Calculated properties

Calculations on AuGdSi (P6_3/mmc, #194) with r²SCAN yield a mean atomic volume of 21.2 Å³ per atom.
With r²SCAN+rVV10, we obtain for VIn2Te4 (P-3m1, #164) a basal-plane hole effective mass of 2.9 mₑ.